DFT results

Cd2SSe (P3m1), neutral Cd vacancy (site 3 of 6), 36-atom cell / PBEsol (remark: doubtful: the moment doesn't fit the electron count, so bands are partly filled on this k-mesh) / computed largest energy gap near the Fermi level 0.555 eV / computed E_LUMO − E_HOMO 0.000 eV
trigonal ordered In₀.₅Al₀.₅As(101̄0) slab (P3̄m1), 13.3 Å slab / PBEsol+D3(BJ) / average DOS within approximately ±0.2 eV of the Fermi level 0.424 states/eV per atom
trigonal ordered Mg₀.₅Zn₀.₅O (P3m1), Al_Mg center, -1.5% (0001) epitaxial strain, dopant fraction 1/9 / PBEsol / ΔE_sub -0.15 eV
monoclinic Ag₃Cu₂Cl₅ (C2/m) / MACE-MPA-0 (machine-learned potential) / ΔHf -0.51 eV atom⁻¹
rhombohedral ordered Sc₀.₅Ga₀.₅N (R3̄m) / PBE / lattice parameter a 3.137 angstrom / lattice constant c 14.92 angstrom / density ρ 5.589 g/cc / ⟨dNN⟩ 2.185 angstrom / minimum interatomic distance 2.173 angstrom
Mg2TiGeO6 (R3) / rigid-ion Morse (force field) / V/N 10.1 Å3/atom
tetragonal AgCuIn₂S₄(100) slab (I4̄), 11.2 Å slab / MACE-MPA-0 (machine-learned potential) / specific surface energy 0.72 J/m^2
monoclinic CaMgC₄ (Cm), neutral V_C center (site 4 of 4), 24-atom simulation cell / PBE / total spin moment per cell 2 μ_B
orthorhombic TiWO₅(100) slab (Pmn2₁), 5.7 Å slab / r2SCAN / E_vac − E_VBM 7.42 eV
monoclinic ordered Mg₀.₂₅Cd₀.₅Hg₀.₂₅Se (Cm) / PET-MAD-S 1.6 (machine-learned potential) / polycrystalline shear modulus in the Voigt-Reuss-Hill approximation 15.55 GPa / E_VRH 42.04 GPa
BN, sheet / LDA / conduction band minimum below the vacuum level 1.47 eV
hexagonal SrCuSb (P6₃/mmc), Se_Sb center, 1/8 substitution / PBE (remark: doubtful) / ΔE_sub -0.18 eV
TiO2 (Pnma), (001) surface, 4.5 Å film / WC (remark: doubtful: it includes the strain energy of another functional's geometry) / specific surface energy 0.93 J/m^2 [experiment: TiO2 (rutile, P42/mnm): mean surface energy 2.2 J/m² (surface enthalpy)]
C54 TiSi2 (Fddd), Sn substituting for Si, under +2.4% of biaxial strain in the (001) plane, 1 in 24 / LDA (remark: doubtful: it includes the strain energy of another functional's geometry) / ΔE_sub 0.88 eV
Ga3Al5Sb8 (Cm), neutral Al vacancy (site 3 of 4), 32-atom cell, from the pure elements / PET-MAD-S 1.6 (machine-learned potential) / formation energy E_f 2.64 eV
hexagonal CoCu (P6̄m2) / PBEsol / lattice parameter a 2.456 angstrom / lattice constant c 4.172 angstrom / density ρ 9.332 g/cc / ⟨dNN⟩ 2.456 angstrom / minimum interatomic distance 2.456 angstrom
CdMgCl4 (C2/m), sheet, 3 layers / PBE0 / conduction band minimum below the vacuum level 3.04 eV
iron(III) chloride, two-dimensional crystal / PBE / computed largest energy gap near the Fermi level 0.681 eV / computed E_LUMO − E_HOMO 0.681 eV
rhombohedral ZrNbCN (R3m) / r2SCAN / average DOS within approximately ±0.4 eV of the Fermi level 0.319 states/eV per atom
orthorhombic Ag₄In₇Bi (Amm2), Cd_In center (site 2 of 5), 3.57% Cd doping / r2SCAN / lattice parameter a 9.730 angstrom / length of lattice vector b 5.730 angstrom / lattice constant c 9.906 angstrom / mean dopant–neighbour distance over the 15 closest atoms 3.392 angstrom / relative change in volume per atom -0.272 %
YAlO3 (R-3c), (11-20) surface, 5.3 Å film / HSE06@PBE / computed lowest direct band-gap energy E_dir 5.668 eV
SrCd3F8 (Pm-3m) / HSE06@PBE / computed bandgap energy 5.56 eV
fluorite-type CoSi2 (Fm-3m), neutral Si vacancy, 24-atom cell / PBEsol / mean radial displacement of the defect's first coordination shell (positive outward) -0.014 angstrom / largest displacement magnitude among host-lattice atoms 0.014 angstrom
monoclinic yttrium niobate (P2₁) / PBE / CBM effective mass 2.02 mₑ